Calculated properties

r²SCAN+rVV10 on r²SCAN geometries run on an extra Ru atom in amorphous Ge2As3Se5, charge +1, Fermi level at mid-gap, mean over cells' lowest sites (remark: not checked against measurements; a learned potential made the glass; the guest binds to a flaw of the glass in some cells; the glass settled further in some cells) finished: E_sol vs. bulk Ru = 0.38 eV, solution energy with a gas-phase Ru atom as reference = -6.29 eV
optB86b-vdW on r²SCAN geometries run on Ta4N5 (I4/m), Nb interstitial (remark: not checked against measurements) finished: E_sol(Nb) vs. bulk Nb = 0.24 eV
DFT (r2SCAN) run on TiC (Fm-3m), Pd on Ti's site, rich limits set by the pure elements or spontaneous vacancies, ignoring other compounds (remark: not checked against measurements) finished: Pd impurity formation energy in the Ti-rich limit, referenced to bulk Pd = 3.88 eV, Pd impurity formation energy in the C-rich limit, referenced to bulk Pd = 3.08 eV
DFT (r2SCAN) run on Ta2AlC (P6_3/mmc), In substituting for Al (remark: not checked against measurements) finished: In impurity formation energy, referenced to bulk In and bulk Al = 0.72 eV
DFT (r2SCAN) run on tantalum diboride (P6/mmm), Na interstitial (remark: not checked against measurements; the ideal crystal is unstable in this method; it pushes an atom of B off its site) finished: E_sol(Na) vs. bulk Na = 11.59 eV
RPBE on r²SCAN geometries run on V2AlC (P63/mmc), Ir on C's site (remark: not checked against measurements) finished: solution energy of Ir relative to bulk Ir and diamond = 5.04 eV
PBEsol on r²SCAN geometries run on Mg atom dissolved interstitially in amorphous Ta3N5, defect charge +2, E_F at mid-gap, mean over cells (lowest-energy site in each) (remark: not checked against measurements; a learned potential made the glass; the glass settled further in some cells) finished: E_sol vs. bulk Mg = -3.40 eV, solution energy with a gas-phase Mg atom as reference = -5.11 eV
RPBE on r²SCAN geometries run on palladium silicide (P-62m), In interstitial (remark: not checked against measurements) finished: E_sol(In) vs. bulk In = 0.49 eV